{"compound": "InGaZnO₄ in a low-density amorphous state at 5.24 g/cm³", "system": "In atom (bonded to 5 O; 3.97 Å from the defect) at interstitial H (charge -1; as H on metal; nearest metals Zn at 1.6 Å, Zn at 1.7 Å, Ga at 2.7 Å, Zn at 3.1 Å and In at 3.1 Å)", "method": "r2SCAN", "remark": "such values missed their lab check, which had only other elements; a learned potential made the glass; usually not the lowest form at this charge", "¹¹⁵In NMR quadrupolar coupling parameter C_Q [MHz]": -342, "quadrupolar asymmetry parameter η_Q": 0.81}
{"compound": "amorphous InGaZnO_x (In/Ga/Zn molar ratio 4/2/3)", "system": "In atom (bonded to 6 O; to 5 O without the defect; 3.79 Å from the defect) at an O vacancy (charge 0; the missing O was bonded to 1 In, 1 Ga and 1 Zn; nearest metals Ga at 1.5 Å, In at 1.7 Å, Zn at 2.3 Å, In at 3.2 Å and Zn at 3.4 Å)", "method": "r2SCAN", "remark": "such values missed their lab check, which had only other elements; a learned potential made the glass", "¹¹⁵In NMR quadrupolar coupling parameter C_Q [MHz]": 186, "quadrupolar asymmetry parameter η_Q": 0.84}
{"compound": "amorphous In-Ga-Zn oxide (In:Ga:Zn = 2:1:1)", "system": "In atom (bonded to 4 O at 2.01 to 2.13 Å), defect-free, quenched sample 1", "method": "r2SCAN with semicore states", "remark": "such values missed their lab check, which had only other elements; a learned potential made the glass", "¹¹⁵In NMR quadrupolar coupling parameter C_Q [MHz]": 225}